- La8RhZn2 [C2/m]: r2SCAN meta-GGA N_5d(EF) of La in states/(eV·La atom) 0.90, N_4f(EF) of La in states/(eV·La atom) 0.10, N_4d(EF) of Rh in states/(eV·Rh atom) 0.31, N_3d(EF) of Zn in states/(eV·Zn atom) 0.018
- shandite-type Pb2Rh3Se2: r2SCAN meta-GGA (remark: metallic, and in good metals electrons carry most of the heat) κe (Wiedemann–Franz, 300 K) 8.5 W/m·K, ratio of bulk modulus to shear modulus 2.08, longitudinal acoustic velocity 3.75 km s⁻¹, transverse elastic wave velocity vt 2.03 km s⁻¹, average elastic wave velocity vm 2.26 km s⁻¹, Debye temp. 248 K, theoretical minimum κL 0.59 W/m·K
- MnMo2O8 [P-1]: r2SCAN+U+rVV10 EFG Vzz (Mn) 2.68 ×10²¹ V/m², (Vxx − Vyy)/Vzz at the Mn site 0.99, absolute value of the nuclear quadrupole coupling constant of manganese 21.4 MHz, highest Mn NQR frequency 5.67 MHz, EFG Vzz (Mo) 6.49 ×10²¹ V/m², (Vxx − Vyy)/Vzz at the Mo site 0.14
- PtPd3Ca2Ge4 [P-4m2, no. 115]: r2SCAN meta-GGA R(450 nm) 46 %, R(550 nm) 66 %, R(633 nm) 71 %, R(650 nm) 72 %
- Cs3Sb2Br9 [P-3m1, no. 164]: r2SCAN+rVV10 ratio of bulk modulus to shear modulus 1.85, longitudinal acoustic velocity 2.48 km s⁻¹, transverse elastic wave velocity vt 1.39 km s⁻¹, average elastic wave velocity vm 1.55 km s⁻¹, Debye temp. 139 K, theoretical minimum κL 0.27 W/m·K
- Sb3SCl7 [Cm, no. 8]: r2SCAN+rVV10 average QTAIM atomic volume of Sb 22.0 Å^3, average QTAIM atomic volume of S 27.8 Å^3, average QTAIM atomic volume of Cl 32.5 Å^3
- BiSn2La4 [I-42d, no. 122]: r2SCAN meta-GGA N_5d(EF) of La in states/(eV·La atom) 1.18, N_4f(EF) of La in states/(eV·La atom) 0.084, N_5s(EF) of Sn in states/(eV·Sn atom) 0.008, N_5p(EF) of Sn in states/(eV·Sn atom) 0.12, N_6s(EF) of Bi in states/(eV·Bi atom) 0.009, N_6p(EF) of Bi in states/(eV·Bi atom) 0.084
- Am4Al6PoO12 [I-43m, no. 217]: r2SCAN meta-GGA (Vxx − Vyy)/Vzz at the O site 0.28, absolute value of the nuclear quadrupole coupling constant of oxygen 1.47 MHz, highest O NQR frequency 0.433 MHz